Calculated properties

CaPd2Ge (No. 63)
functional: r2SCAN meta-GGA
mean Bader charge (Ca): 1.40 e
mean Bader charge (Pd): -0.69 e
mean Bader charge (Ge): -0.02 e

hafnium lead carbide MAX phase
functional: r2SCAN meta-GGA
mean Bader basin volume (Hf): 14.1 Å³
mean Bader basin volume (Pb): 29.0 Å³
mean Bader basin volume (C): 14.6 Å³

tin sesquiselenide (No. 167)
functional: r2SCAN+rVV10
plasma frequency: 2.52 eV
rms Fermi velocity: 3.49 ×10⁵ m/s
resistivity times mean free path: 30.3 ×10⁻¹⁶ Ω m²
lowest plasma frequency: 2.20 eV
highest plasma frequency: 3.08 eV
resistivity times mean free path along best axis: 23.0 ×10⁻¹⁶ Ω m²

copper germanate (No. 55)
functional: r2SCAN meta-GGA
electron density of states mass: 15 m_e
effective density of conduction states at 300 K: 1.5e+21 per cm³
distance to the next conduction band of its spin: 0.00 eV
hole mass: 10 m_e
hole density of states mass: 7.6 m_e
effective density of valence states at 300 K: 5.2e+20 per cm³

Cs2LiLa(BO3)2 (No. 57)
functional: r2SCAN + SOC
valence spin splitting: 0.00 meV
valence spin splitting coefficient α: 0.00 eV Å
conduction spin splitting: 0.00 meV
conduction spin splitting coefficient α: 0.00 eV Å

Sn5Sb (No. 191), 121Sb Mössbauer effect
functional: r2SCAN meta-GGA
isomer shift against InSb (Sb): -2.53 mm/s
quadrupole coupling (Sb): 4.89 mm/s
field gradient Vzz (Sb): -11.2 ×10²¹ V/m²
field gradient's asymmetry (Sb): 0.00

AgRhCl4 (No. 12)
functional: r2SCAN+rVV10 shifted to the HSE06 gap
calculated onset above band gap: 0.39 eV
onset of direct absorption at 10 per μm: 2.49 eV
direct absorption at 589 nm: 0.00 per μm
efficiency of an ideal solar cell 0.5 μm thick by direct absorption: 12.9 %

Ti6Ni16Si7 G-phase
functional: r2SCAN meta-GGA
energy of formation: -0.72 eV/atom

Au2InAlTe4 (No. 82)
functional: r2SCAN+rVV10
electron density of states mass: 0.033 m_e
effective density of conduction states at 300 K: 1.5e+17 per cm³
distance to the next conduction band: 1.63 eV
hole mass: 0.44 m_e
hole density of states mass: 0.66 m_e
effective density of valence states at 300 K: 1.3e+19 per cm³

NbIrSe4 (No. 8)
functional: r2SCAN+rVV10
nearest neighbours (Nb–Se): 2.45 Å
nearest neighbours (Ir–Se): 2.50 Å

SrInPuCl6 (No. 163)
functional: r2SCAN+U
electrons per atom (filled shells, In 5s): 2.0
band centre from the valence band top (filled shells, In 5s): -2.04 eV
electrons per atom (filled shells, In 5p): 0.6
electrons per atom (filled shells, Pu 6d): 1.8
electrons per atom (filled shells, Pu 5f): 5.2
band centre from the valence band top (filled shells, Pu 5f): -0.55 eV

Ti2GaGe (No. 11)
functional: r2SCAN meta-GGA
unscreened plasma energy of free electrons: 3.37 eV
least unscreened plasma energy over polarisations: 2.68 eV
lowest plasmon: 17.29 eV
sunlight absorbed by an opaque piece: 48 %
daylight through a 10 nm film: 26 %
width of hyperbolic range: 0.00 eV